DFT results

We ran PBEsol ΔSCF on r2SCAN+rVV10 geometries on a Cl atom (bonded to Hf; one of 4 alike) of intact adsorbed HfCl4 on amorphous SiO2 with 4.1 F per nm² (coverage 0.69 per nm²) (remark: not checked against measurements; one small patch, and a learned potential made the glass; the surface is metastable, as it has a lower form) and found that its core-level Cl 2p3/2 binding-energy shift (relative to Cl bonded to Hf in gaseous HfCl4) is -0.77 eV.